Computed values

With harmonic transition-state theory on r2SCAN+rVV10//rev-vdW-DF2, we obtain for Zn(C2H5)F(ads) → Zn(C2H5)(ads) + F(ads) on the Mo(110) surface (remark: the same calculation in rev-vdW-DF2 missed its lab check on barriers; no saddle, as the path falls straight to the products) a log10 kb (s⁻¹ per site, unit coverages) at 300 °C of 8.7 and a log10 of the reactive uptake coefficient per gas-surface collision at T = 300 °C of 0.0.